Simulation summary

RuRh₂Co₂Al₅ (Cm, No. 8) | DFT-PBEsol | Debye temperature from elastic constants: 583.8 K